Simulation summary

MS2 run on ZnCo2Ga [Fm-3m, no. 225] finished: DOS near EF (about ±0.2 eV) = 0.383 states/eV per atom, mean Fermi velocity ⟨vF⟩ = 5.428 10⁵ m/s
DFT-HSE06 run on AuCd-type MoIr, ε_biax = +2% in the (001) plane, all other strains zero finished: calculated VBM–CBM gap = 0.00 eV; vs measured: unstrained MoIr (Pmma): band gap = 0 eV (a metal, no gap)
DFT-HSE06 run on GaAlB2N4 [Amm2, no. 38], -2.25% (001) biaxial strain finished: atomic volume = 7.9 A^3/atom
TPSS run on Ag3Cu [P4/mmm, no. 123] finished: atomic volume = 15.7 A^3/atom
DFT (LDA) run on HfSnSe2Te2 [P-3m1] finished: ΔHf = -0.59 eV atom⁻¹
GW (G0W0@PBEsol) run on calcium tin oxide [Cmcm, no. 63], -1% uniaxial deformation along [100] finished: calculated min. direct gap = 4.363 eV
DFT (LDA) run on molybdenum monoarsenide [Cmcm, no. 63] finished: DOS near EF (about ±0.2 eV) = 0.901 states/eV per atom, mean Fermi velocity ⟨vF⟩ = 4.048 10⁵ m/s
PBEsol+D3 run on cubic rubidium magnesium trichloride finished: softest optical mode frequency at q = 0 (negative if unstable) = 82.29 cm⁻¹
MACE-MPA-0 (machine-learned potential) run on L12 FePt3 [Pm-3m, no. 221], -1.5% uniaxial deformation along [110] (remark: not the ground state; without LO-TO splitting) finished: highest optical phonon frequency at Γ = 192 cm⁻¹
HISS run on Au3AlGa2O6 [C2/m] finished: electron effective mass m* = 0.53 m_e
DFT-r2SCAN run on Pb2MgN6C6O6 [R-3, no. 148] finished: ΔHf = -0.90 eV atom⁻¹
LDA (VWN) run on Ru2Al3 [I4/mmm, no. 139], sheared by +2.25% between the [100] and [001] axes finished: DOS near EF (about ±0.2 eV) = 0.284 states/eV per atom
DFT-HSE06 run on ordered Mo0.75W0.25O3 [P1, no. 1] finished: atomic volume = 13.7 A^3/atom
DFT-HSE06 run on cubic HfO2 [Fm-3m] finished: calculated min. direct gap = 5.413 eV; vs measured: HfO2 (phase not stated): smallest direct gap = 5.9 eV
MACE-MPA-0+D3(BJ) (machine-learned potential) run on alpha-germanium(IV) nitride, -1.2% uniaxial deformation along [11-20] finished: strain energy per atom = 1.133 meV per atom, uniaxial stress (tension positive) = -2.367 GPa
DFT-r2SCAN run on YSc3Ag6 [Amm2, no. 38] finished: calculated density = 7.241 g cm⁻³, mean distance to the closest neighbouring atom = 2.919 Å, cell parameter a = 5.006 Å, b-axis length = 5.011 Å, lattice parameter c = 15.93 Å, average distance from Sc to its 14 nearest neighbors = 3.166 Å